At the r²SCAN+rVV10 level, one Kr atom in hydrogenated amorphous silicon, with 10% H (modelled as H12Si108) (at one cell's bottleneck, in a ring of 8 Si atoms, centred 1.65 Å from the nearest atom of the undisturbed glass, closest contact Kr to H 2.54 Å) (remark: not checked against measurements; a learned potential made the glass; bonds of the glass change; a lower path may be missing) shows a barrier to permeation (highest point of the easiest path through the glass, relative to the free gas) of 5.95 eV, a barrier to diffusion (highest point of the easiest path through the glass, relative to the lowest site) of 5.76 eV and a zero-point correction to the barrier to permeation of 0.02 eV.
According to PBE0-D3(BJ) on r²SCAN+rVV10 geometries, one H2 molecule in glassy In2O3 (remark: not checked against measurements; a learned potential made the glass; for the intact gas, which may also react with the glass; in some cells a lower path may be missing, or the barrier is only a lower bound for its path) has a barrier to permeation (highest point of the easiest path through the glass, relative to the free gas, median over 5 cells) of 1.89 eV and a barrier to diffusion (highest point of the easiest path through the glass, relative to the lowest site, median over 5 cells) of 1.81 eV.
According to rev-vdW-DF2 on r²SCAN+rVV10 geometries, one N2 molecule in amorphous Y2O3 (at one cell's bottleneck, in a ring of 4 Y and 4 O atoms, centred 1.4 Å from the nearest atom of the undisturbed glass, closest contact N to O 2.30 Å) (remark: not checked against measurements; a learned potential made the glass; bonds of the glass change; one of the path's saddles is unconfirmed, so the barrier may be too low; a lower path may be missing) has a barrier to permeation (highest point of the easiest path through the glass, relative to the free gas) of 3.33 eV and a barrier to diffusion (highest point of the easiest path through the glass, relative to the lowest site) of 2.99 eV.
According to PBE0-D3(BJ) on r²SCAN+rVV10 geometries, one HF molecule in glassy GeO2 (at one cell's bottleneck, centred 3.02 Å from the nearest atom of the undisturbed glass, closest contact H to O 2.35 Å) (remark: not checked against measurements; a learned potential made the glass; a lower path may be missing) has a barrier to permeation (highest point of the easiest path through the glass, relative to the free gas) of -0.22 eV and a barrier to diffusion (highest point of the easiest path through the glass, relative to the lowest site) of 0.33 eV.
According to r²SCAN on r²SCAN+rVV10 geometries, one NO molecule in amorphous TiSi2O6 (at one cell's bottleneck, in a ring of 3 Ti, 4 Si and 7 O atoms, centred 1.97 Å from the nearest atom of the undisturbed glass, closest contact N to O 2.40 Å) (remark: not checked against measurements; a learned potential made the glass; the search can miss sites where the gas takes an electron or reacts) has a barrier to permeation (highest point of the easiest path through the glass, relative to the free gas) of 0.79 eV and a barrier to diffusion (highest point of the easiest path through the glass, relative to the lowest site) of 1.02 eV.
At the r²SCAN on r²SCAN+rVV10 geometries level, one He atom in glassy GeSe2 (at one cell's bottleneck, centred 2.31 Å from the nearest atom of the undisturbed glass, closest contact He to Se 2.67 Å) (remark: not checked against measurements; a learned potential made the glass) shows a barrier to permeation (highest point of the easiest path through the glass, relative to the free gas) of 0.44 eV and a barrier to diffusion (highest point of the easiest path through the glass, relative to the lowest site) of 0.42 eV.
At the rev-vdW-DF2 on r²SCAN+rVV10 geometries level, one Ar atom in glassy Y2Si2O7 (at one cell's bottleneck, in a ring of 4 Y, 2 Si and 6 O atoms, centred 1.83 Å from the nearest atom of the undisturbed glass, closest contact Ar to O 2.56 Å) (remark: not checked against measurements; a learned potential made the glass; bonds of the glass change; one of the path's saddles is unconfirmed, so the barrier may be too low) shows a barrier to permeation (highest point of the easiest path through the glass, relative to the free gas) of 3.70 eV and a barrier to diffusion (highest point of the easiest path through the glass, relative to the lowest site) of 3.00 eV.
At the r²SCAN+rVV10 level, one Ar atom in amorphous CaMgSi2O6 (at one cell's bottleneck, in a ring of 1 Ca, 2 Mg, 3 Si and 6 O atoms, centred 1.97 Å from the nearest atom of the undisturbed glass, closest contact Ar to O 2.52 Å) (remark: not checked against measurements; a learned potential made the glass; bonds of the glass change) shows a barrier to permeation (highest point of the easiest path through the glass, relative to the free gas) of 2.41 eV, a barrier to diffusion (highest point of the easiest path through the glass, relative to the lowest site) of 2.60 eV and a zero-point correction to the barrier to permeation of 0.03 eV.